Simulation summary

[r2SCAN meta-GGA] Lu₁₂Sb₃AsO₂₈ (100) surface (C2/m): E_surf = 1.34 J/m²